First-principles data

At the r2SCAN + defect scattering theory level, the rearranged defect that started as N on the Zr site in hexagonal Al3 Zr4 (P6/mmm) (started at the Zr 2e position) (remark: not checked against measurements; a host atom left its site as it relaxed; it's magnetic in only some functionals) shows a Δρ_0,avg/c in the dilute limit of 49.5 μΩ cm per at.%, a Δρ_0,a/c in the dilute limit of 55.8 μΩ cm per at.% and a specific residual resistivity along the c axis (dilute limit) of 37.0 μΩ cm per at.%.
At the LAK + defect scattering theory level, an additional atom of silicon in orthorhombic Ni1 Si1 (Pnma) (on a Ni site, having kicked out the Ni atom) (remark: not checked against measurements; less reliable, as a host atom has left its site) shows a Δρ_0,avg/c in the dilute limit of 29.5 μΩ cm per at.%.
At the LAK + defect scattering theory level, a missing Al atom next to a N interstitial in trigonal Al3 Pt2 (P-3m1) (Al(1a) vacancy) (remark: not checked against measurements; only metastable, as the same atoms are lower as a pair) shows a Δρ_0,avg/c in the dilute limit of 53.8 μΩ cm per at.%.
According to PBEsol + defect scattering theory, a missing Ti atom next to an O interstitial in orthorhombic Si1 Ti1 (Pnma) (remark: not checked against measurements; only the initial slope, as a whole at.% may add far less) has a Δρ_0,avg/c in the dilute limit of 108 μΩ cm per at.%.
At the r2SCAN + defect scattering theory level, a missing Al atom next to a N interstitial in orthorhombic Al1 Zr1 (Cmcm) (in a hole beside the vacant site) (remark: not checked against measurements) shows a Δρ_0,avg/c in the dilute limit of 32.3 μΩ cm per at.%, a Δρ_0,a/c in the dilute limit of 13.4 μΩ cm per at.%, a dρ_0,b/dc (c → 0) of 45.6 μΩ cm per at.% and a specific residual resistivity along the c axis (dilute limit) of 37.9 μΩ cm per at.%.
At the LAK + defect scattering theory level, F at a vacancy of Ni near Ni on Al's site in Ni2Al3 (P-3m1) (replacing one 2d Al atom) (remark: not checked against measurements; another form has nearly the same energy) shows a Δρ_0,avg/c in the dilute limit of 39.7 μΩ cm per at.%.
According to r2SCAN + defect scattering theory, an Ag vacancy next to a C interstitial in cubic Ag (Fm-3m) has a specific residual resistivity (dilute limit) of 10.4 μΩ cm per at.%.
At the r2SCAN + defect scattering theory level, interstitial O next to a vacancy of Al in CuAl2 (I4/mcm) (remark: not checked against measurements) shows a Δρ_0,avg/c in the dilute limit of 12.9 μΩ cm per at.%, a Δρ_0,a/c in the dilute limit of 13.8 μΩ cm per at.% and a specific residual resistivity along the c axis (dilute limit) of 11.1 μΩ cm per at.%.
According to LAK + defect scattering theory, an added Al atom in CuAl (C2/m) (having taken the site of one Cu, which it pushed off, cell with β = 125°) (remark: not checked against measurements; less reliable, as a host atom has left its site) has a Δρ_0,avg/c in the dilute limit of 6.65 μΩ cm per at.%.
At the LAK + defect scattering theory level, an additional atom of phosphorus in orthorhombic Rh1 Si1 (Pnma) (on a Si site, having kicked out the Si atom) (remark: not checked against measurements; only the initial slope, as a whole at.% may add far less; less reliable, as a host atom has left its site; may depend on the cell's size; probably only metastable against splitting into two defects; may not be converged with the cell's size) shows a Δρ_0,avg/c in the dilute limit of 225 μΩ cm per at.%.
At the RPBE + defect scattering theory level, interstitial N next to a vacancy of Al in Al3Sc (Pm-3m) (remark: not checked against measurements) shows a specific residual resistivity (dilute limit) of 20.2 μΩ cm per at.%.
At the RPBE + defect scattering theory level, a missing Ni atom next to an O interstitial in orthorhombic Al3 Ni1 (Pnma) (remark: not checked against measurements) shows a Δρ_0,avg/c in the dilute limit of 36.7 μΩ cm per at.%.
According to PBEsol + defect scattering theory, a missing Lu atom next to a N interstitial in orthorhombic Lu1 Si1 (Cmcm) (in a hole beside the vacant site) (remark: not checked against measurements; probably only metastable against splitting into two defects) has a Δρ_0,avg/c in the dilute limit of 64.0 μΩ cm per at.%.
At the RPBE + defect scattering theory level, interstitial N next to a vacancy of Al in Zr3Al (Pm-3m) (remark: not checked against measurements; probably only metastable against splitting into two defects) shows a specific residual resistivity (dilute limit) of 18.2 μΩ cm per at.%.
At the r2SCAN + defect scattering theory level, the rearranged defect that began as N on Nb's site in Nb3Al (Pm-3n) (remark: not checked against measurements; the lattice has imaginary phonons in one or more functionals; may not be converged with the cell's size; a host atom left its site as it relaxed; may depend on the cell's size) shows a specific residual resistivity (dilute limit) of 64.1 μΩ cm per at.%.
According to LAK + defect scattering theory, a missing Li atom next to an O interstitial in cubic Al3 Li1 (Pm-3m) (remark: not checked against measurements; probably only metastable against splitting into two defects) has a specific residual resistivity (dilute limit) of 7.78 μΩ cm per at.%.
At the LAK + defect scattering theory level, interstitial O next to a vacancy of Y in YSi (Cmcm) (in a hole beside the vacant site) (remark: not checked against measurements; probably only metastable against splitting into two defects) shows a Δρ_0,avg/c in the dilute limit of 77.7 μΩ cm per at.%.
At the LAK + defect scattering theory level, a missing Re atom next to a C interstitial in orthorhombic Al6 Re1 (Cmcm) (remark: not checked against measurements; only the initial slope, as a whole at.% may add far less; a host atom left its site as it relaxed; may depend on the cell's size) shows a Δρ_0,avg/c in the dilute limit of 183 μΩ cm per at.%.
According to r2SCAN + defect scattering theory, a missing Cu atom next to an O interstitial in orthorhombic Al1 Cu3 (Pmmn) (vacant Cu 4e position, a axis shorter than b) (remark: not checked against measurements) has a Δρ_0,avg/c in the dilute limit of 12.9 μΩ cm per at.%, a Δρ_0,a/c in the dilute limit of 10.0 μΩ cm per at.%, a dρ_0,b/dc (c → 0) of 15.1 μΩ cm per at.% and a specific residual resistivity along the c axis (dilute limit) of 13.4 μΩ cm per at.%.
At the RPBE + defect scattering theory level, P on Si's site near Si on Ni's site in NiSi2 (Fm-3m) (remark: not checked against measurements; the real crystal may never be dilute in its defects) shows a specific residual resistivity (dilute limit) of 19.5 μΩ cm per at.%.